As substituting for Ge in V7Ge (space group Pm-3) (1 in 4) was studied in MS-PBEl (remark: doubtful: it includes the strain energy of another functional's geometry), where its ΔE_sub equals -0.43 eV.
Within PBEsol, Nb at the Ta position (site 3 of 3) in hafnium tantalum carbide (HfTa3C3) (space group R3m) (1 in every 12 substituted) is found to have a ΔE_sub of 0.08 eV.
Te substituting for Se (site 2 of 3) in SnPSe3 (space group P21/c) (1 in 24) was studied in PBEsol, where its ΔE_sub equals 0.39 eV.
Within HSE06, Pb at the Al position (next to 6 Al, 4 Cu and 4 Rh) in RhCu2Al3 intermetallic (space group P4/mmm) (1 in every 12 substituted) is found to have a ΔE_sub of 2.78 eV.
Within r2SCAN+D3(BJ), C at the Si position in Ca3SiO (space group Imma) (1 in every 6 substituted) (remark: doubtful: it includes the strain energy of another functional's geometry) is found to have a ΔE_sub of 3.36 eV.
Within PBEsol, Se at the S position in sulfur(VI) oxide (space group P2_1/c) (1 in every 8 substituted) (remark: doubtful: it includes the strain energy of another functional's geometry) is found to have a ΔE_sub of 3.25 eV.
Within PBEsol, Ti at the Mg position in CaTi2O4-type magnesium aluminium oxide (1 in every 6 substituted) is found to have a ΔE_sub of 2.40 eV.
Si at the Al position in Au8Ag3Al2 intermetallic (space group Cmmm) (1 in every 4 substituted) was studied in PBEsol, where its ΔE_sub equals 0.89 eV.
Within r2SCAN+SOC, Te substituting for Se (3-fold site) in LaZr4Se8 (space group R-3m) (1 in 16) (remark: doubtful: it includes the strain energy of another functional's geometry) is found to have a ΔE_sub of 0.83 eV.
Within r2SCAN, In at the Ir position (site 1 of 3) in lanthanum iridium nickel germanide (La2Ir4NiGe3) (space group P-4m2) (1 in every 12 substituted) is found to have a ΔE_sub of 1.94 eV.
Within TM, Bi substituting for Al in rhombohedral LaAlO3 (space group R-3c) (1 in 8) (remark: doubtful: it includes the strain energy of another functional's geometry) is found to have a ΔE_sub of 8.98 eV.
Within r2SCAN, Na substituting for Zr in ZrSi2 (space group C2/c) (1 in 10) is found to have a ΔE_sub of 3.53 eV.
Within r2SCAN, Ga substituting for Zr in ZrGeO4 (space group I41/a) (1 in 8) is found to have a ΔE_sub of 9.02 eV.
Zr at the Ti position in Hf3TiAl8 intermetallic (space group R3m) (1 in every 4 substituted) was studied in r2SCAN+D3(BJ)+SOC (remark: doubtful: it includes the strain energy of another functional's geometry), where its ΔE_sub equals -0.68 eV.
Within SevenNet-0 (machine-learned potential), Ag at the Pt position in LaPtPdIn intermetallic (space group P-6m2) (1 in every 8 substituted) is found to have a ΔE_sub of 1.11 eV.
C at the N position (next to 4 Ti and 2 Zr) in hafnium zirconium titanium nitride (HfZr2Ti3N6) (space group P2/m) (1 in every 12 substituted) was studied in MACE-MPA-0 (machine-learned potential), where its ΔE_sub equals 1.31 eV.